Computed values

We ran PBEsol on Ti3AlTe6 (R-3, no. 148) and found that its lowest optical-branch frequency at the BZ center (negative for an imaginary mode) is 52.75 cm^-1.

We ran MACE-MPA-0+D3(BJ) (machine-learned potential) on carbon dioxide (P42/mnm, no. 136) (remark: doubtful: it relaxed to a cell whose proportions differ from the given one's by over 8%) and found that its lowest optical-branch frequency at the BZ center (negative for an imaginary mode) is 70.29 cm^-1.

When Mg2Au2Ga (P4/mbm, no. 127) is calculated with PET-MAD-S 1.6 (machine-learned potential), the lowest optical-branch frequency at the BZ center (negative for an imaginary mode) is -34.98 cm^-1.

We ran PBEsol on γ-trilithium phosphate and found that its lowest optical-branch frequency at the BZ center (negative for an imaginary mode) is 90.76 cm^-1.

We ran PET-OMAD-S+D3(BJ) (machine-learned potential) on C14H12N2O4 (P-1, no. 2) (at p = 1.5 GPa) and found that its lowest optical-branch frequency at the BZ center (negative for an imaginary mode) is 73.54 cm^-1.

When Cu5InF8 (R-3m, no. 166) is calculated with SevenNet-l3i5 (machine-learned potential), the lowest optical-branch frequency at the BZ center (negative for an imaginary mode) is -64.47 cm^-1.

When Ba2I3Br (P-3m1, no. 164) is calculated with PBEsol, the lowest optical-branch frequency at the BZ center (negative for an imaginary mode) is 29.96 cm^-1.

We ran MACE-MPA-0 (machine-learned potential) on CrCu4 (I4/m, no. 87) and found that its lowest optical-branch frequency at the BZ center (negative for an imaginary mode) is 138.8 cm^-1.

We ran WC on LuPo (P63/mmc) and found that its lowest optical-branch frequency at the BZ center (negative for an imaginary mode) is 72.75 cm^-1.

When MgMn2HfO6 (R3, no. 146) is calculated with MACE-MPA-0 (machine-learned potential), the lowest optical-branch frequency at the BZ center (negative for an imaginary mode) is 134.5 cm^-1.

We ran PET-OMAD-S+D3(BJ) (machine-learned potential) on C6H6BrN (P21/m, no. 11) (at p = 1.5 GPa) and found that its lowest optical-branch frequency at the BZ center (negative for an imaginary mode) is 18.59 cm^-1.

When Nb2PdTe4 (C2/m) is calculated with PET-MAD-S 1.6 (machine-learned potential), the lowest optical-branch frequency at the BZ center (negative for an imaginary mode) is 44.50 cm^-1.

When Pt2Al3 (P-3m1, no. 164) is calculated with r2SCAN, the lowest optical-branch frequency at the BZ center (negative for an imaginary mode) is 113.2 cm^-1.

We ran HSE06 on In2B2P3As (P3m1, no. 156) and found that its lowest optical-branch frequency at the BZ center (negative for an imaginary mode) is -32.94 cm^-1.

When V2Al (I4/mcm) is calculated with PET-OMat-S (machine-learned potential), the lowest optical-branch frequency at the BZ center (negative for an imaginary mode) is 58.77 cm^-1.

We ran MACE-MPA-0 (machine-learned potential) on Ni2CuIn2 (P-3m1, no. 164) and found that its lowest optical-branch frequency at the BZ center (negative for an imaginary mode) is 89.03 cm^-1.

When Hf2Co3Zn (P-3m1, no. 164) is calculated with SevenNet-0 (machine-learned potential), the lowest optical-branch frequency at the BZ center (negative for an imaginary mode) is 30.87 cm^-1.

We ran PBEsol on TiMn4In (F-43m, no. 216) and found that its lowest optical-branch frequency at the BZ center (negative for an imaginary mode) is 134.5 cm^-1.

When MoRu2Ni (P4/mmm, no. 123) is calculated with PBEsol, the lowest optical-branch frequency at the BZ center (negative for an imaginary mode) is 125.0 cm^-1.

We ran PET-OMat-S (machine-learned potential) on In7N2P5 (I-4m2, no. 119) and found that its lowest optical-branch frequency at the BZ center (negative for an imaginary mode) is 40.92 cm^-1.

When LaAg6Si2 (P4/mmm, no. 123) is calculated with PBEsol, the lowest optical-branch frequency at the BZ center (negative for an imaginary mode) is 82.49 cm^-1.

When Cs2AgRhF6 (Fm-3m, no. 225) is calculated with PET-MAD-S 1.6 (machine-learned potential), the lowest optical-branch frequency at the BZ center (negative for an imaginary mode) is 69.62 cm^-1.

When ZrPd4Au4 (I4/mmm, no. 139) is calculated with EAM (force field), the lowest optical-branch frequency at the BZ center (negative for an imaginary mode) is 60.93 cm^-1.

When In3AlB8 (P6/mmm, no. 191) is calculated with PET-MAD-S 1.6 (machine-learned potential), the lowest optical-branch frequency at the BZ center (negative for an imaginary mode) is 44.92 cm^-1.

When KCdCO3H (P-6m2) is calculated with SevenNet-l3i5+D3(BJ) (machine-learned potential), the lowest optical-branch frequency at the BZ center (negative for an imaginary mode) is -162.0 cm^-1.

We ran MACE-MPA-0 (machine-learned potential) on Sn3Si3C4Ge2 (Cm, no. 8) and found that its lowest optical-branch frequency at the BZ center (negative for an imaginary mode) is 72.47 cm^-1.

When RbBrCl2 (R-3m) is calculated with PBEsol, the lowest optical-branch frequency at the BZ center (negative for an imaginary mode) is 53.87 cm^-1, the mean high-frequency relative permittivity is 3.396, the polarization-averaged long-wavelength refractive index is 1.843 and the ne − no is 0.591.

We ran MACE-MPA-0 (machine-learned potential) on Sc8TeSe3 (I4mm, no. 107) and found that its lowest optical-branch frequency at the BZ center (negative for an imaginary mode) is -29.26 cm^-1.

When KAgF2 (Pmma) is calculated with PBEsol, the lowest optical-branch frequency at the BZ center (negative for an imaginary mode) is -114.2 cm^-1.

We ran PET-OMAD-S+D3(BJ) (machine-learned potential) on Ba3Bi2Sb4 (C2/c, no. 15) and found that its lowest optical-branch frequency at the BZ center (negative for an imaginary mode) is 15.58 cm^-1.

When Au7Ag2 (P-31m, no. 162) is calculated with SevenNet-l3i5 (machine-learned potential), the lowest optical-branch frequency at the BZ center (negative for an imaginary mode) is 36.25 cm^-1.

When Ni3Zn2PtCu9 (Cm, no. 8) is calculated with PET-OMat-S (machine-learned potential), the lowest optical-branch frequency at the BZ center (negative for an imaginary mode) is 58.86 cm^-1.